Computed values

[PBEsol] α-molybdenum disilicide (space group I4/mmm), point defect Hf_Mo (remark: not checked against measurements): ΔE^f (hydrostatic, ΔV/V_0 = -1.5%) = 136 meV, ΔE^f (hydrostatic, ΔV/V_0 = +1.5%) = -135 meV, ΔE_f at -2% biaxial strain in the (001) plane = 166 meV, ΔE_f at +2% biaxial strain in the (001) plane = -189 meV, ΔE_f at -1% strain under uniaxial stress along [100] = 17 meV, ΔE_f at +1% strain under uniaxial stress along [100] = -47 meV